Simulation summary

r2SCAN+D3(BJ) predicts that AlSbSe (P2_1/m) has a calculated minimum direct band gap of 1.871 eV. HSE predicts that NaAg3HfTe4 (P-43m) (+2.4% uniaxial strain along [001]) has a calculated minimum direct band gap of 2.936 eV, a directional harmonic mean hole mass ⟨1/mh*⟩⁻¹ of 0.520 m_0, a total energy per atom referenced to zero strain of 2.452 meV/atom and a uniaxial tensile stress (negative in compression) of 0.659 GPa. HSE predicts that CaSi2O5 (Cmcm) has a calculated minimum direct band gap of 6.328 eV. rVV10 gives CH3SiNO (Pnma) (+1% biaxial strain in the (001) plane) a calculated minimum direct band gap of 5.495 eV. DD-r2SCANH gives orthorhombic CsPbBr3 (Pnma) (+2% uniaxial strain along [001], other dimensions held) a calculated minimum direct band gap of 4.839 eV. LDA gives Ge4SeTe3 (Cm) (-3.6% biaxial strain in the (001) plane, other dimensions held) (remark: doubtful: the gap is so narrow that the bands may be crossed or inverted) a calculated minimum direct band gap of 0.459 eV. rev-vdW-DF2 predicts that HfZrSi2C4 (P3m1) (+4.5% biaxial strain in the (0001) plane) has a calculated minimum direct band gap of 1.195 eV. HSE predicts that MgCd5S3Te3 (P3m1) has a calculated minimum direct band gap of 0.971 eV.